Calculated properties

With r2SCAN+rVV10, we obtain for amorphous Zr51Ba28Ti21 oxide (remark: a learned potential made the glass) a mass per unit volume of 5.06 g/cm3.